- CH2C(CH)NH2 on Al/Cu-terminated θ-CuAl2(101): RPBE//rev-vdW-DF2 (remark: the same calculation in rev-vdW-DF2 missed its lab check; the surface itself rearranges) formation energy relative to CH4(g), NH3(g) and H2(g) 4.28 eV
- Ru(PhEt) adsorbed on Ru(10-15) precovered with 13.3 O per nm², 1.35 nm² cell, PhEt: ethylbenzene: rev-vdW-DF2 (remark: this method missed its lab check on clean surfaces; the search may have missed a lower arrangement of the layer) reaction energy of formation from solid ruthenium, gaseous CH4 and gaseous H2 6.58 eV
- SiH2I surface species on the silicon termination of C54-TiSi2(111) with CH3CH(CH3)O preadsorbed at an areal density of 4.4 nm⁻², surface cell area 1.36 nm²: optB88-vdW//rev-vdW-DF2 (remark: the same calculation in rev-vdW-DF2 missed its lab check on clean surfaces; the surface itself rearranges; the layer rearranges into a higher form than its reference, and a lower one may exist; the layer has a lower arrangement that the search missed; the search may have missed a lower arrangement of the layer) formation energy relative to SiH4(g), HI(g) and H2(g) -0.62 eV, change in adsorption energy relative to the clean surface (positive = weaker binding) 0.84 eV
- atomic H adsorbed on Rh(211) precovered with 10.3 B per nm², 1.07 nm² cell: rev-vdW-DF2 (remark: this method missed its lab check on clean surfaces) formation energy with H2(g) as the reference state -0.71 eV, change in adsorption energy relative to the clean surface (positive = weaker binding) -0.15 eV
- Cl_O in amorphous In-Zn oxide (In:Zn = 1:3), O site originally coordinated by three In (2.08, 2.11, 2.35 Å) and one Zn (2.15 Å), E_F at the CBM, relative to ½Cl2 and ½O2: r2SCAN meta-GGA (remark: a learned potential made the glass; not checked against measurements; one site in one model; includes a lasting rearrangement of the glass) formation energy of the defect in the +1 charge state 0.87 eV
- TaHCp2(NH) adsorbed on N-terminated ε-TaN(10-11): rev-vdW-DF2 (remark: this method missed its lab check) formation energy taking Ta(s), CH4(g), NH3(g) and H2(g) as the reference states 6.04 eV
- substitutional Al on an Hf site near the amorphous HfO2/amorphous Al2O3 interface, 1.1 Å into the amorphous HfO2 from interface 2, at a site bonded to 6 O, Fermi level at the VBM of amorphous HfO2, against fcc Al and hcp Hf: HSE06 hybrid DFT (remark: one site in one model; includes a wider rearrangement of the stack; not converged with the cell's size; a hybrid's energy for a metal is a doubtful reference; not checked against measurements) formation energy, charge state +1 2.63 eV
- CH3C(CH2)N adsorbate on NiAl(100), Al-terminated: r2SCAN+rVV10//rev-vdW-DF2 (remark: the same calculation in rev-vdW-DF2 missed its lab check) formation energy relative to CH4(g), NH3(g) and H2(g) 1.40 eV
- CH3CNCH3 adsorbed on the Al/Cu-terminated (001) surface of η2-CuAl, indexed with b < c < a: RPBE//rev-vdW-DF2 (remark: the same calculation in rev-vdW-DF2 missed its lab check) formation energy relative to CH4(g), NH3(g) and H2(g) 3.12 eV
- interstitial H near the interface of SiO2 on Si(001) under 1.5% biaxial compression, 5.7 Å into the amorphous SiO2 from interface 1, bonded to 1 O at charge +1, bonded to 1 Si at charge -1, Fermi level at the VBM of Si, against H2 molecules: HISS (remark: one site in one model; its depth differs with its charge; not checked against measurements) formation energy, charge state -1 2.99 eV
- Hf(CH3O) adsorbed on the Si-terminated HfSi(210) surface (b < c < a): optB88-vdW//rev-vdW-DF2 (remark: the same calculation in rev-vdW-DF2 missed its lab check) formation energy taking Hf(s), CH4(g), H2O(g) and H2(g) as the reference states 0.02 eV
- HfCp2N adsorbed on Hf/N-terminated HfN(100): rev-vdW-DF2 (remark: this method missed its lab check; an adsorbate's ring lies on the surface, and has nearly left its metal) formation energy taking Hf(s), CH4(g), NH3(g) and H2(g) as the reference states 7.88 eV
- hydrogen interstitial close to the amorphous ZrO2/amorphous Al2O3 interface, host a-Al2O3, depth from interface 2: 0.3 Å, bonded neighbors: 1 O at q = +1, 2 Zr at q = -1, Fermi level: VBM of a-ZrO2, reservoir: H2 molecules: HISS (remark: one site in one model; its depth differs with its charge; not checked against measurements) formation energy, charge state +1 -3.64 eV
- NH2* on Mo(110) at an acac precoverage of 1.7 nm⁻², 1.75 nm² cell, acac: acetylacetonate: r2SCAN+rVV10//rev-vdW-DF2 (remark: the same calculation in rev-vdW-DF2 missed its lab check on clean surfaces; the search may have missed a lower arrangement of the layer) energy of formation from NH3(g) and H2(g) -1.29 eV
- interstitial O near the interface of amorphous SiO2 on amorphous InGaZnO4, 3.7 Å into the amorphous InGaZnO4 from interface 1, bonded to 1 O at charge +2, bonded to 2 Ga + 1 In at charge -2, Fermi level at the VBM of amorphous InGaZnO4, against O2 molecules: HISS (remark: one site in one model; its depth differs with its charge; not checked against measurements) formation energy, charge state -1 3.89 eV
- O vacancy near the interface of amorphous HfO2 on monolayer MoS2, 6.1 Å inside amorphous HfO2 from interface 2, site coordinated by 3 Hf, Fermi level at the valence band maximum of single-layer MoS2, relative to O2 molecules: HISS (remark: one site in one model; not checked against measurements) formation energy, charge state +1 3.26 eV, formation energy, charge state 0 6.58 eV